transfer of CH₂CHCHCH₂ from adsorbed Ru(CH₂CHCHCH₂) to the Ru(101̄5) surface, leaving a Ru adatom
functional: RPBE//rev-vdW-DF2
activation barrier from the adsorbed reactant: 0.81 eV

reaction Mo((CH3)3CN)2(N(CH3)2)2* → Mo(CH3C(CH2)(CH3)N)((CH3)3CN)(N(CH3)2)2* + H* on Mo(110) precovered with 4.6 H per nm², simulation cell of 1.75 nm² in the surface plane
functional: r2SCAN+rVV10//rev-vdW-DF2
remark: the same calculation in rev-vdW-DF2 missed its lab check on clean surfaces' barriers
activation barrier from the adsorbed reactant: 0.81 eV
energy of the transition state relative to the gas-phase reactant: -4.42 eV
energy of the transition state less that on the clean surface, both relative to the gas: 0.05 eV

Ti(NH)Br₂* → TiNBr₂* + H* on N/Ti-terminated TiN(100)
functional: r2SCAN+rVV10//rev-vdW-DF2
remark: the same calculation in rev-vdW-DF2 missed its lab check
activation barrier from the adsorbed reactant: 1.24 eV

the reaction Ta(C2H5)Br4* → Ta(C2H4)Br4* + H* on Al-terminated Al3Ta(110)
functional: rev-vdW-DF2
remark: this method missed its lab check; the barrier may be too low, as DFT didn't follow the whole path
activation barrier from the adsorbed reactant: 0.54 eV

dissociation of adsorbed Al(C₂H₅) into Al* and C₂H₅* on Al/Co-terminated CoAl(110)
functional: optB88-vdW//rev-vdW-DF2
remark: the same calculation in rev-vdW-DF2 missed its lab check
activation barrier from the adsorbed reactant: 1.35 eV

reaction Ti(C6H6)* → Ti(cyclo[CCHCHCHCHCH])* + H* on Al-terminated γ-TiAl(110)
functional: optB88-vdW//rev-vdW-DF2
remark: the same calculation in rev-vdW-DF2 missed its lab check
activation barrier from the adsorbed reactant: 1.87 eV

splitting of C₂H₅* into CH₃* + CH₂* on the mixed aluminum/nickel-terminated NiAl(110) surface
functional: RPBE//rev-vdW-DF2
activation barrier from the adsorbed reactant: 1.62 eV

reaction Ta(N(CH3)2)N* → Ta(N(CH3)2)* + N* on N-terminated ε-TaN(10-11)
functional: rev-vdW-DF2
remark: this method missed its lab check; the saddle has no imaginary mode on a rigid slab
activation barrier from the adsorbed reactant: 1.39 eV